Computed values

With DFT-PBEsol, we obtain for the band of the Si-O stretch of OH bonded to Si (mixed with the motion of the slab's own bonds; the higher in wavenumber of 2 such; one mode per cell) at the reacting site after the step Mg-O-H* + HfCl4 → Mg-O-HfCl3* + HCl (earlier: MgCp2 binds at O-H and loses Cp as CpH, then H2O replaces the grafted group's Cp with OH, releasing CpH) on (101) surface of α-cristobalite SiO2 with 4.9 Q³ silanols/nm² (1.6 nm² supercell) (remark: the product may have lower forms) a ⟨d⟩ of the stretching bonds of 1.623 angstrom.

With DFT-PBEsol, we obtain for the band of the Zr-O stretch of O bonded to Mo and Zr (mixed with the antisymmetric Zr-O stretch of O bonded to Mo and three Zr; Mo-O stretch of O bonded to Mo and three Zr; one mode per cell) at the reacting site after the step O-H* + MoO2Cl2 → O-MoO2Cl* + HCl on hydroxylated monoclinic ZrO2(-111), with 4.5 bridging OH per nm² (1.3 nm² cell) (remark: the product may have lower forms) a ⟨d⟩ of the stretching bonds of 2.227 angstrom.